Q: What does r2SCAN give for an O atom (bonded to 2 In and 1 Ga; 3.48 Å from the defect) at an O vacancy holding one H (charge +1; as H on metal; the missing O was bonded to 2 In and 1 Ga; nearest metals Ga at 2.0 Å, In at 2.1 Å, In at 2.2 Å, In at 3.4 Å and In at 3.6 Å) in a-InGaO (In:Ga = 2:1) (remark: such values missed their lab check; a learned potential made the glass; includes a lasting rearrangement of the glass)?
A: The electric quadrupole coupling constant C_Q of the O-17 nucleus is 4.61 MHz and the η$_{Q}$ is 0.61.

Q: What does HSE06 on r2SCAN geometries give for an O atom (bonded to 2 In and 1 Ga; 3.00 Å from the defect) at an O vacancy (charge +2; the missing O was bonded to 1 In, 1 Ga and 1 Zn; nearest metals Ga at 2.1 Å, Zn at 2.1 Å, In at 2.2 Å, Ga at 3.1 Å and Ga at 3.3 Å) in amorphous In-Ga-Zn oxide (In:Ga:Zn = 3:2:1) (remark: such values missed their lab check; a learned potential made the glass)?
A: The electric quadrupole coupling constant C_Q of the O-17 nucleus is 5.26 MHz.

Task: estimate the r2SCAN result for an O atom (bonded to 3 Ga at 1.88 to 1.91 Å) in amorphous Ga2O3 (defect-free, quenched sample 5) (remark: such values missed their lab check; a learned potential made the glass).
Answer: electric quadrupole coupling constant C_Q of the O-17 nucleus 4.61 MHz and η$_{Q}$ 0.76

Task: estimate the LAK on r2SCAN geometries result for an O atom (bonded to 2 Ga and 1 Zn; 2.48 Å from the defect) at interstitial H (charge +1; as a hydroxyl; nearest metals Ga at 2.4 Å, Ga at 2.4 Å, Ga at 2.6 Å, Ga at 2.9 Å and Ga at 2.9 Å) in a-GaZnO (Ga:Zn = 2:1) (remark: such values missed their lab check; a learned potential made the glass; includes a lasting rearrangement of the glass).
Answer: electric quadrupole coupling constant C_Q of the O-17 nucleus 5.76 MHz

Q: What does HSE06 on r2SCAN geometries give for an O atom (bonded to 3 In; 2.56 Å from the defect) at interstitial H (charge -1; as a hydroxyl; nearest metals Zn at 2.5 Å, In at 2.6 Å, In at 2.8 Å, Zn at 2.8 Å and In at 3.5 Å) in a-InZnO (In:Zn = 1:1) (remark: such values missed their lab check; a learned potential made the glass; it may ionize in a larger cell; metals trap two of the electrons, and in HSE06 such forms are almost never as stable as charge +1; includes a lasting rearrangement of the glass)?
A: The electric quadrupole coupling constant C_Q of the O-17 nucleus is 6.25 MHz.

Q: What does LAK on r2SCAN geometries give for an O atom (bonded to 2 In and 2 Zn; 2.92 Å from the defect) (the higher in coupling of 2 such) at an O vacancy (charge +2; the missing O was bonded to 2 In and 2 Zn; nearest metals Zn at 2.3 Å, Zn at 2.3 Å, In at 2.7 Å, In at 3.0 Å and Zn at 3.0 Å) in a-InZnO (In:Zn = 1:2) (remark: such values missed their lab check; a learned potential made the glass; the sign means little, as η is near 1)?
A: The electric quadrupole coupling constant C_Q of the O-17 nucleus is -1.19 MHz.

Q: What does LAK on r2SCAN geometries give for an O atom (bonded to 2 In and 2 Zn; 1.74 Å from the defect) at interstitial H (charge +1; as a hydroxyl; nearest metals Zn at 2.3 Å, In at 2.6 Å, In at 2.7 Å, In at 2.7 Å and In at 2.8 Å) in amorphous In-Zn oxide (In:Zn = 2:1) (remark: such values missed their lab check; a learned potential made the glass; the structure isn't a minimum in HSE06)?
A: The electric quadrupole coupling constant C_Q of the O-17 nucleus is -3.09 MHz.

Q: What does LAK on r2SCAN geometries give for an O atom (bonded to 3 Ga; 2.92 Å from the defect) at interstitial H (charge -1; as a hydroxyl; nearest metals Zn at 2.4 Å, Ga at 2.5 Å, Ga at 2.6 Å, Zn at 2.6 Å and Ga at 2.9 Å) in a-GaZnO (Ga:Zn = 1:1) (remark: such values missed their lab check; a learned potential made the glass; metals trap two of the electrons)?
A: The electric quadrupole coupling constant C_Q of the O-17 nucleus is 4.94 MHz.

Task: estimate the HSE06 on r2SCAN geometries result for an O atom (bonded to 1 Ga and 2 Zn; 3.66 Å from the defect) at an O vacancy (charge 0; the missing O was bonded to 2 Ga and 1 Zn; nearest metals Zn at 1.5 Å, Ga at 1.9 Å, Ga at 2.4 Å, Zn at 3.2 Å and Zn at 3.4 Å) in a-GaZnO (Ga:Zn = 1:2) (remark: such values missed their lab check; a learned potential made the glass).
Answer: electric quadrupole coupling constant C_Q of the O-17 nucleus 5.51 MHz

Task: estimate the r2SCAN result for an O atom (bonded to 2 In and 1 Ga at 1.92 to 2.04 Å) in amorphous mixed oxide of indium, gallium and zinc in the atomic proportions 2:3:1 (no defects, quench #8) (remark: such values missed their lab check; a learned potential made the glass).
Answer: electric quadrupole coupling constant C_Q of the O-17 nucleus 5.07 MHz and η$_{Q}$ 0.42

Q: What does HSE06 on r2SCAN geometries give for an O atom (bonded to 1 In and 3 Zn at 1.85 to 2.13 Å) in a-InZnO (In:Zn = 1:5) (no defects, quench #3) (remark: such values missed their lab check; a learned potential made the glass; the sign means little, as η is near 1)?
A: The electric quadrupole coupling constant C_Q of the O-17 nucleus is -1.91 MHz.

Task: estimate the r2SCAN result for an O atom (bonded to 1 In and 2 Ga; 3.99 Å from the defect) at an O vacancy (charge +2; the missing O was bonded to 3 Ga; nearest metals Ga at 1.8 Å, Ga at 1.9 Å, Ga at 3.3 Å, Ga at 3.5 Å and Ga at 3.6 Å) in a-InGaO (In:Ga = 1:5) (remark: such values missed their lab check; a learned potential made the glass; includes a lasting rearrangement of the glass).
Answer: electric quadrupole coupling constant C_Q of the O-17 nucleus 5.44 MHz and η$_{Q}$ 0.53

Task: estimate the HSE06 on r2SCAN geometries result for an O atom (neighbours Zn at 1.90 Å (which has 4 O), Zn at 1.91 Å (3 O), Zn at 1.94 Å (4 O), Zn at 2.07 Å (4 O); 3.23 Å from the defect) at an O vacancy holding two H (charge 0; as two H on metals; the missing O was bonded to 1 Ga and 3 Zn; nearest metals Ga at 1.8 Å, Zn at 2.0 Å, Zn at 2.7 Å, Zn at 2.8 Å and Zn at 3.1 Å) in a-GaZnO (Ga:Zn = 1:5) (remark: such values missed their lab check; a learned potential made the glass).
Answer: electric quadrupole coupling constant C_Q of the O-17 nucleus -1.38 MHz and η$_{Q}$ 0.48

Task: estimate the r2SCAN result for an O atom (neighbours In at 2.08 Å (which has 6 O), In at 2.09 Å (6 O), In at 2.19 Å (6 O); 2.63 Å from the defect) at interstitial H (charge -1; as H on metal; nearest metals In at 1.8 Å, Ga at 2.1 Å, In at 2.7 Å, In at 2.9 Å and In at 3.3 Å) in a-InGaO (In:Ga = 3:1) (remark: such values missed their lab check; a learned potential made the glass; usually not the lowest form at this charge).
Answer: electric quadrupole coupling constant C_Q of the O-17 nucleus -3.79 MHz and η$_{Q}$ 0.63

Q: What does r2SCAN give for an O atom (of a hydroxyl; neighbours In at 2.23 Å (which has 6 O), In at 2.30 Å (6 O), In at 2.48 Å (6 O); H at 0.974 Å; 0.97 Å from the defect) at interstitial H (charge +1; as a hydroxyl; nearest metals In at 2.6 Å, Zn at 2.7 Å, In at 2.8 Å, In at 2.8 Å and Ga at 2.9 Å) in amorphous mixed oxide of indium, gallium and zinc in the atomic proportions 5:1:6 (remark: such values missed their lab check; a learned potential made the glass)?
A: The electric quadrupole coupling constant C_Q of the O-17 nucleus is -5.70 MHz and the η$_{Q}$ is 0.39.

Q: What does r2SCAN give for an O atom (of a hydroxyl; neighbours Zn at 2.02 Å (which has 4 O), Zn at 2.06 Å (4 O), In at 2.20 Å (5 O); H at 0.990 Å; 0.99 Å from the defect) at interstitial H (charge +1; as a hydroxyl; nearest metals Zn at 2.4 Å, Zn at 2.4 Å, Zn at 2.6 Å, Zn at 2.6 Å and In at 2.6 Å) in a-InZnO (In:Zn = 1:3) (remark: such values missed their lab check; a learned potential made the glass)?
A: The electric quadrupole coupling constant C_Q of the O-17 nucleus is -4.82 MHz and the η$_{Q}$ is 0.81.

Q: What does HSE06 on r2SCAN geometries give for an O atom (bonded to 3 Ga at 1.81 to 1.93 Å) in a-GaZnO (Ga:Zn = 5:1) (no defects, quench #5) (remark: such values missed their lab check; a learned potential made the glass)?
A: The electric quadrupole coupling constant C_Q of the O-17 nucleus is 5.76 MHz.

Q: What does r2SCAN give for an O atom (neighbours Zn at 1.89 Å (which has 4 O), Zn at 2.02 Å (4 O), Ga at 2.02 Å (5 O), Zn at 2.03 Å (4 O); 3.12 Å from the defect) at an O vacancy with one H 3.6 Å away (charge -1; as H on metal; the missing O was bonded to 4 Zn; the metals nearest to the vacant site are Zn at 1.6 Å, In at 1.6 Å, Zn at 1.9 Å, Zn at 3.3 Å and Zn at 3.5 Å) in amorphous mixed oxide of indium, gallium and zinc in the atomic proportions 1:3:6 (remark: such values missed their lab check; a learned potential made the glass; metals trap two of the electrons, and in HSE06 such forms are almost never as stable as charge +1)?
A: The electric quadrupole coupling constant C_Q of the O-17 nucleus is -1.55 MHz and the η$_{Q}$ is 0.20.

Q: What does HSE06 on r2SCAN geometries give for an O atom (bonded to 2 In, 1 Ga and 1 Zn; 3.07 Å from the defect) at an O vacancy (charge +2; the missing O was bonded to 1 In and 2 Ga; nearest metals Ga at 2.0 Å, In at 2.1 Å, In at 2.8 Å, Ga at 3.0 Å and Ga at 3.1 Å) in amorphous phase of InGaZnO$_{4}$ (270 K/ps quench) (remark: such values missed their lab check; a learned potential made the glass)?
A: The electric quadrupole coupling constant C_Q of the O-17 nucleus is 4.29 MHz.

Q: What does r2SCAN give for an O atom (bonded to 3 In and 1 Ga; 3.09 Å from the defect) at an O vacancy holding one H (charge +1; as H on metal; the missing O was bonded to 1 In and 2 Zn; nearest metals Zn at 1.9 Å, In at 1.9 Å, Zn at 1.9 Å, Ga at 3.5 Å and Ga at 3.7 Å) in amorphous mixed oxide of indium, gallium and zinc in the atomic proportions 1:2:1 (remark: such values missed their lab check; a learned potential made the glass; includes a lasting rearrangement of the glass)?
A: The electric quadrupole coupling constant C_Q of the O-17 nucleus is 2.41 MHz and the η$_{Q}$ is 0.64.

Q: What does r2SCAN give for an O atom (bonded to 1 In and 2 Ga; 3.22 Å from the defect) at interstitial H (charge -1; as H on metal; nearest metals In at 1.8 Å, Ga at 2.9 Å, Ga at 3.0 Å, Ga at 3.2 Å and Ga at 3.3 Å) in amorphous In-Ga oxide (In:Ga = 1:1) (remark: such values missed their lab check; a learned potential made the glass; usually not the lowest form at this charge)?
A: The electric quadrupole coupling constant C_Q of the O-17 nucleus is -5.95 MHz and the η$_{Q}$ is 0.66.

Q: What does r2SCAN give for an O atom (bonded to 4 In at 2.05 to 2.28 Å) in amorphous mixed oxide of indium, gallium and zinc in the atomic proportions 10:1:1 (no defects, quench #7) (remark: such values missed their lab check; a learned potential made the glass)?
A: The electric quadrupole coupling constant C_Q of the O-17 nucleus is -3.19 MHz and the η$_{Q}$ is 0.31.

Task: estimate the HSE06 on r2SCAN geometries result for an O atom (bonded to 3 Ga; 2.89 Å from the defect) at an O vacancy holding one H (charge -1; as H on metal; the missing O was bonded to 3 Ga; nearest metals Ga at 1.9 Å, Ga at 2.1 Å, Ga at 2.4 Å, Ga at 2.7 Å and Ga at 3.4 Å) in a-InGaO (In:Ga = 1:2) (remark: such values missed their lab check; a learned potential made the glass; it may ionize in a larger cell; metals trap two of the electrons, and in HSE06 such forms are almost never as stable as charge +1).
Answer: electric quadrupole coupling constant C_Q of the O-17 nucleus 5.75 MHz

Task: estimate the HSE06 on r2SCAN geometries result for an O atom (bonded to 3 In and 1 Zn at 2.06 to 2.29 Å) in amorphous mixed oxide of indium, gallium and zinc in the atomic proportions 4:1:1 (no defects, quench #7) (remark: such values missed their lab check; a learned potential made the glass; the sign means little, as η is near 1).
Answer: electric quadrupole coupling constant C_Q of the O-17 nucleus -2.80 MHz

Task: estimate the LAK on r2SCAN geometries result for an O atom (bonded to 1 In and 3 Ga; to 1 In and 2 Ga without the defect; 3.44 Å from the defect) at an O vacancy (charge 0; the missing O was bonded to 2 Ga; nearest metals Ga at 1.7 Å, Ga at 1.7 Å, Zn at 2.7 Å, Ga at 2.9 Å and Zn at 3.1 Å) in amorphous mixed oxide of indium, gallium and zinc in the atomic proportions 1:4:1 (remark: such values missed their lab check; a learned potential made the glass).
Answer: electric quadrupole coupling constant C_Q of the O-17 nucleus 2.18 MHz

Task: estimate the HSE06 on r2SCAN geometries result for an O atom (bonded to 1 In and 3 Zn at 1.97 to 2.10 Å) in amorphous mixed oxide of indium, gallium and zinc in the atomic proportions 2:1:3 (no defects, quench #7) (remark: such values missed their lab check; a learned potential made the glass).
Answer: electric quadrupole coupling constant C_Q of the O-17 nucleus -3.06 MHz

Q: What does LAK on r2SCAN geometries give for an O atom (bonded to 1 In and 3 Ga; 3.55 Å from the defect) at an O vacancy holding two H (charge +2; as one H on metal and a hydroxyl; the missing O was bonded to 2 In and 1 Ga; nearest metals Ga at 1.7 Å, In at 2.3 Å, In at 2.9 Å, In at 3.3 Å and Zn at 3.4 Å) in amorphous mixed oxide of indium, gallium and zinc in the atomic proportions 3:1:1 (remark: such values missed their lab check; a learned potential made the glass; includes a lasting rearrangement of the glass)?
A: The electric quadrupole coupling constant C_Q of the O-17 nucleus is -2.66 MHz.